When WMo2Cr3 (space group #65) is calculated with r²SCAN, the 5d-projected electron count per W site in the occupied bands is 4.9, the occupied W 5d band center relative to the Fermi level is -3.10 eV, the 4d-projected electron count per Mo site in the occupied bands is 5.2, the occupied Mo 4d band center relative to the Fermi level is -3.01 eV, the 3d-projected electron count per Cr site in the occupied bands is 5.1 and the occupied Cr 3d band center relative to the Fermi level is -2.33 eV.

We ran r2SCAN+rVV10 on SnSe3 (space group P21/m) and found that its 5s-projected electron count per Sn site in the occupied bands is 1.8, its occupied Sn 5s band center relative to the Fermi level is -6.47 eV, its 5p-projected electron count per Sn site in the occupied bands is 1.9, its 4p-projected electron count per Se site in the occupied bands is 4.2 and its occupied Se 4p band center relative to the Fermi level is -3.69 eV.

We ran r²SCAN on TlCeP2S6 (space group #14) and found that its 6s-projected electron count per Tl site in the occupied bands is 2.0, its occupied Tl 6s band centre relative to the VBM is -4.31 eV, its 6p-projected electron count per Tl site in the occupied bands is 0.8, its 5d-projected electron count per Ce site in the occupied bands is 1.6, its 4f-projected electron count per Ce site in the occupied bands is 1.2 and its occupied Ce 4f band centre relative to the VBM is -0.17 eV.

We ran r2SCAN+U on NiTiAsO6 (space group #163) and found that its 4p-projected electron count per As site in the occupied bands is 1.1, its occupied As 4p band centre relative to the VBM is -5.76 eV, its 2p-projected electron count per O site in the occupied bands is 4.9 and its occupied O 2p band centre relative to the VBM is -2.96 eV.

We ran r2SCAN+U on CsFeF3 (space group #65) and found that its 5p-projected electron count per Cs site in the occupied bands is 5.9, its occupied Cs 5p band centre relative to the VBM is -6.88 eV, its 3d-projected electron count per Fe site in the occupied bands is 6.1, its occupied Fe 3d band centre relative to the VBM is -3.37 eV, its 2p-projected electron count per F site in the occupied bands is 5.8 and its occupied F 2p band centre relative to the VBM is -4.30 eV.

When Sr5AlI5 (space group #12) is calculated with r2SCAN+rVV10, the 3p-projected electron count per Al site in the occupied bands is 4.1, the occupied Al 3p band centre relative to the VBM is -0.33 eV, the 5p-projected electron count per I site in the occupied bands is 5.7 and the occupied I 5p band centre relative to the VBM is -4.90 eV.

We ran r²SCAN on Li2Cu2PuS4 (space group #12) and found that its 3d-projected electron count per Cu site in the occupied bands is 9.7, its occupied Cu 3d band centre relative to the VBM is -2.18 eV, its 6d-projected electron count per Pu site in the occupied bands is 2.5, its 5f-projected electron count per Pu site in the occupied bands is 5.1, its occupied Pu 5f band centre relative to the VBM is -1.42 eV and its 3p-projected electron count per S site in the occupied bands is 4.8.

When Rh7Pt4Ga (space group P-1) is calculated with r²SCAN, the 4p-projected electron count per Ga site in the occupied bands is 2.2 and the occupied Ga 4p band center relative to the Fermi level is -4.29 eV.